{"compound": "trigonal FeCoO2", "space_group": "P3m1, No. 156", "system": "uniaxially strained by -0.75% along [0001]", "method": "GGA-PBEsol", "volume [Å³/atom]": 9.3}
{"compound": "cubic Sc6InSnC2", "space_group": "Fm-3m, No. 225", "method": "MACE-MPA-0 (machine-learned potential)", "volume [Å³/atom]": 18.6}
{"compound": "CuSnO2", "space_group": "Pmm2", "method": "rev-vdW-DF2", "volume [Å³/atom]": 16.1}
{"compound": "trigonal BAlAsSb", "space_group": "P3m1, No. 156", "method": "PET-MAD-S 1.6 (machine-learned potential)", "volume [Å³/atom]": 20.7}